When CuCdVO4 (space group Cmcm) is calculated with hybrid DFT (HSE06), the calculated band gap is 2.3 eV.

We ran G0W0 with spin-orbit coupling on BaBS3 (space group P21/c) and found that its calculated band gap is 4.5 eV.